Calculated properties

| Formula | Space group | Case | Theory | Remark | Result |
|---|---|---|---|---|---|
| clean Cu(111) + 6.1 O/nm² | - | recoil ejection of Cu from the surface, Cu launched straight out along the surface normal, E_recoil = 7.139 eV, 9×Cu-Cu + 1×Cu-O bonds, 1.13 Å under the highest atom, A = 0.66 nm², T = 0 K, one run | r²SCAN molecular dynamics | - | normal component of the Cu kinetic energy after 12.89 fs 6.34 eV; normal component of the Cu kinetic energy after 23.27 fs 5.78 eV; normal component of the Cu kinetic energy after 36.31 fs 5.18 eV; normal component of the Cu kinetic energy after 47.91 fs 4.51 eV; normal component of the Cu kinetic energy after 63.17 fs 3.61 eV; normal component of the Cu kinetic energy after 80.34 fs 2.70 eV |
| SiHCl2 adsorbed on Si-terminated MnP-type RhSi(011) (axes b < a < c) precovered with 4.4 PF3 per nm² | - | cell cross-section 1.58 nm^2 | rev-vdW-DF2 | this method missed its lab check on clean surfaces; an adsorbed state may be short-lived | weakening of adsorption relative to the clean surface (positive if weaker) 1.29 eV |
| cubic Sc2O3 | Ia-3, #206 | Cu in an interstitial position, ground-state configuration along the migration path | HSE | a rival form or path lies close; the supercell may bias an open shell's anisotropy; not checked against measurements | lowest eigenvalue of the elastic dipole tensor in charge state +2, with the Fermi level at the VBM (positive for lattice expansion) 5.8 eV; second-largest principal value of the elastic dipole tensor Pij at q = +2 with the Fermi level at the valence band edge (positive sign for expansion) 10.6 eV; highest principal component of the elastic dipole tensor, P_max (charge state +2, Fermi level at the valence band maximum, positive for expansion of the host) 13.2 eV |
| ordered AlSb0.5As0.5 | P-4m2, #115 | Rh replacing Al, chemically ordered alloy | G₀W₀@r²SCAN + r²SCAN+rVV10 relaxation energies | spin-orbit coupling matters here, and is left out; less sure for a partly filled d or f shell; a charge may not be stable; not converged with the cell's size; not checked against measurements | (+1/+2) CTL above the VBM -0.03 eV |
| α-Al2O3 | R-3c, #167 | Mg replacing Al adjacent to F replacing O, charge +1, spin 1/2, about C1 symmetry, nucleus: Al with 6 O at 1.82 to 2.08 Å, 2.08 Å from the atom with the most spin | DD-PBE0 on HSE06 geometries | HSE06, which gave the structure, may spread the hole too far; the isotropic part lacks core polarization | ²⁷Al isotropic hyperfine coupling constant -9.49 MHz; axial part b of the aluminum-27 hyperfine interaction (A∥ = A_iso + 2b) 1.00 MHz |
| Au_4 on ML 1T-SnS2 | - | most stable cluster geometry obtained, surface reaction not included | r²SCAN+rVV10 | this method missed its lab check | energy per atom above the bulk-metal reference 1.45 eV; energy released per atom on forming the adsorbed cluster from free gas-phase atoms (positive if exothermic) 2.37 eV; binding energy relative to separate adsorbed clusters of 2 and 2 atoms (positive if bound) 1.47 eV |
| reactant complex of the gas-phase abstraction Ni(tmeda)Cl2 + O → Ni(CH3N(CH3)CH2CHN(CH3)CH3)Cl2 + OH | - | triplet; tmeda: tetramethylethylenediamine | PBE0-D3(BJ)//ωB97X-D3(BJ) | not checked against measurements | enthalpy relative to the separated reactants at 298 K -75.6 kJ/mol |
| interstitial hydrogen near the GeO2/Ge(001) heterointerface | - | 5.0 Å deep in the amorphous GeO2 measured from interface #1, number of O bonds 1 for charge +1 e and 1 for charge -1 e | HSE | one site in one model; includes a wider rearrangement of the stack; the H stays a proton, with its electrons on the stack's own atoms; not converged with the cell's size; its depth differs with its charge; this method missed its lab check | effective Hubbard correlation energy U of the defect at charge 0 -0.01 eV |
| amorphous indium zinc oxide with an atomic In:Zn ratio of 1:2 | - | Zn atom (bonded to 4 O; 2.74 Å from the defect) at an O vacancy holding two H (charge +2; as one H on metal and a hydroxyl; the missing O was bonded to 2 In and 2 Zn; nearest metals In at 2.1 Å, Zn at 2.1 Å, Zn at 2.4 Å, In at 2.8 Å and Zn at 3.0 Å) | LAK on r²SCAN geometries | such values missed their lab check; a learned potential made the glass | ⁶⁷Zn quadrupole coupling constant (C_Q) -19.5 MHz |
| vapor-phase ligand metathesis of WH(O)2Cl with SiH4 giving WH2(O)2 and SiH3Cl | - | - | PBE0-D3(BJ)//ωB97X-D3(BJ) | not checked against measurements | enthalpy change from reactants to products at 298 K 67.6 kJ/mol |
| ordered In0.5Al0.5P | P-4m2, #115 | Na replacing Al, using elemental reference phases for the atomic chemical potentials | r²SCAN with HSE06 band edges | not checked against measurements | midgap formation energy 2.42 eV; stable charge state q at midgap EF -2 e |
| Y-doped tetragonal (P42/nmc) HfO2 with Y on 12.5% of cation sites and compensating vacancies on 3.12% of O sites | - | on a (111) polar-phase template at -2% epitaxial strain, in its own energetically favored orientation, one Hf28Y4O62 quasirandom configuration | r²SCAN+rVV10 | the tetragonal cell is distorted, and is tetragonal only on average | mass density 9.970 g/cm^3; effective IR-active phonon frequency 205 cm^-1 |
| the reaction Cu(P(CH3)3)(acac)* → Cu(acac)* + P(CH3)3* on Al-terminated θ-CuAl2(001) precovered with 1.6 acac per nm² | - | 1.83 nm² cell, acac: acetylacetonate | harmonic transition-state theory on rev-vdW-DF2 | this method missed its lab check on clean surfaces' barriers; the saddle has no imaginary mode on a rigid slab; the surface itself rearranges; any barrier to entering the layer is left out; may be too fast, as any rise to the separated fragments isn't counted | log10 of the reactive sticking probability at 300 °C, assuming no blocking by the layer 0.0 |
| non-crystalline Ga2O3 | - | reaction Ga-O + H2 → Ga-H + H-O of one molecule with one Ga-O bond, attack on the Ga of an GaO4 unit at one 1.79 Å bond chosen for a low saddle point, leaving O shared by 2 Ga with a bridging angle of 103° | rev-vdW-DF2 on r²SCAN+rVV10 geometries | barely checked against measurements; a learned potential made the glass; other bonds change too; probably about 0.2 eV too low, to judge by coupled cluster on molecules; the search is unsure in glasses with a metal; reducing the cations instead may be far more favourable; includes a lasting rearrangement of the glass | barrier height ΔE‡ relative to the infinitely separated molecule and glass 0.38 eV |
| 4H-SiC | P63mc, #186 | H in an interstitial position adjacent to S replacing C, 4H polytype, charge +1, on the C site with 4 Si at 1.89 Å, atom: C with 4 Si at 1.85 to 1.90 Å, 3.1 Å from the defect | r²SCAN ΔSCF | such values missed their lab check | ΔEB(C 1s) relative to the same site in the perfect lattice 0.57 eV; C 1s core-level binding energy shift relative to the average over C sites in the perfect crystal 0.54 eV; initial-state component of the carbon 1s XPS chemical shift, referenced to the same crystallographic site in the defect-free host 0.58 eV; core-hole screening component of the carbon 1s XPS chemical shift vs. the same crystallographic site in the defect-free crystal -0.01 eV |
| amorphous Ga-Zn oxide (Ga:Zn = 5:1) | - | O atom (neighbours Ga at 1.77 Å (which has 4 O), Zn at 1.86 Å (4 O), Ga at 1.88 Å (4 O)), defect-free, quenched sample 2, 1 eV broadening, energy scale calibrated to ZnO's measured peak | LAK with a full core hole on r²SCAN geometries | such values missed their lab check; a learned potential made the glass | O K-edge absorption onset at a cross section of 0.25 Mb 532.92 eV; O K-edge XAS centroid (528–548 eV) 538.95 eV; position of the 1st of 3 absorption peaks at the O K edge 535.4 eV; energy of the 2nd of 3 peaks in the O K-edge XANES 537.2 eV; position of the 3rd of 3 oxygen K-edge X-ray absorption peaks 544.3 eV |
| elementary step cyclo[CH2CH2CH2CHCH]* → cyclo[CH2CH2CHCHCH]* + H* on the Hf/N-terminated HfN(100) surface | - | - | harmonic transition-state theory on rev-vdW-DF2 | this method missed its lab check on barriers | log10 of the forward rate constant in s⁻¹ at 200 °C 5.7; log10 of the forward rate constant in s⁻¹ at 300 °C 7.0; log10 of the forward rate constant in s⁻¹ at 400 °C 7.9; log10 of the reverse reaction rate per site in s⁻¹ at unit coverages and 300 °C 4.0; common logarithm of the reaction probability per molecule striking the surface from the gas at 300 °C -0.9 |
| wet-etch step in which aqueous HCl breaks the In-O bond of In(OH)2(H2O)-OSn(OH)3 (cluster model of an IGZO- or ITO-type oxide of In, Ga, Zn or Sn) | - | 3 more waters included explicitly, 1 mol dm⁻³ etchant with its components already associated, metal first takes up the new ligand | ωB97M-V/C-PCM//B3LYP-D4 | this method missed its lab check; the change with temperature is unreliable; the metal has fewer neighbors than in many solids, so may react far more easily than its film; the metal may hold too few waters; ωB97M-V's barriers on metals are below measured ones; forms with a further bridge, which can be much lower, were left out | log10(k_Eyring/s⁻¹) per bond at 80 °C with 1 mol/L pre-associated etchant 4.8 |
| Ga vacancy-2H complex in the near-interface region of Al2O3 on GaN(0001) | - | d = 0.8 Å into GaN, interface 1: Ga-polar GaN(0001)/Al2O3 | HISS | one site in one model; the defect moves or rebonds away from this site; includes a wider rearrangement of the stack; a broken-symmetry spin state; not checked against measurements | E_bind(2 H) referenced to free atoms, positive for binding, q = +1 for both initial and final states 8.29 eV |
| hydroxylated (-111) face of monoclinic-phase ZrO2 with bridge-bonded OH at an areal density of 4.5 nm⁻² | - | band of the O-H stretch of hydrogen-bonded OH bonded to two Zr (one mode per cell) at the reacting site after the step O-H* + HfCl4 → O-HfCl3* + HCl, supercell cross-section 1.3 nm² | r²SCAN+rVV10 | such values missed their lab check in r2SCAN+rVV10; the product may have lower forms; rough for a hydrogen-bonded group | anharmonic vibrational frequency in the Morse approximation 3462 cm^-1 |
| Ru | P63/mmc | Cu-F pair (Cu on Ru's site and F off-centre on a vacant Ru site), 96-site supercell | PBEsol on rescaled r²SCAN geometries | not checked against measurements; may include binding to the vacancy beside F; only an order of magnitude, with no vibrational entropy | equilibrium log₁₀[c_pair/(c1 c2)] in dilute solution at 100 °C (c1 and c2 for unpaired atoms, all concentrations per host atom) 7.2; equilibrium log₁₀[c_pair/(c1 c2)] in dilute solution at 400 °C (c1 and c2 for unpaired atoms, all concentrations per host atom) 4.3 |
| wurtzite AlN | P63mc, #186 | W replacing Al, charge 0, spin 3/2, about Cs symmetry, nucleus: Al with 4 N at 1.87 to 1.90 Å, 3.1 Å from the atom with the most spin, mean of 2 alike | HSE | the ground state is unsure | e²qQ/h of ²⁷Al 3.60 MHz; ηQ 0.82; spin density integrated over the atom's Voronoi cell 0.010 electrons; s-orbital spin population in the atom's PAW sphere 0.003 electrons; Np↑ − Np↓ in the atom's PAW sphere 0.003 electrons; d-projected spin magnetization within the atom's PAW sphere 0.002 electrons |
| amorphous In-Ga oxide (In:Ga = 1:5) | - | O atom (bonded to 4 Ga at 1.86 to 2.07 Å), defect-free, quenched sample 6 | HSE06 on r²SCAN geometries | such values missed their lab check; a learned potential made the glass | C_Q (e²qQ/h) of ¹⁷O -2.72 MHz |
| clean (111) surface of iridium | - | gain peak (mostly the antisymmetric deformation of CH3 bonded to N; the higher in wavenumber of 2 such) in the infrared difference spectrum (after less before, reacting groups only, field normal to the surface, 20 cm-1 line width) of the step Hf(NMe2)4 → Hf(NMe2)3* + NMe2*, supercell cross-section 1.0 nm² | r²SCAN+rVV10 | such values missed their lab check in r2SCAN+rVV10; the product may have lower forms | harm. freq. 1484 cm^-1 |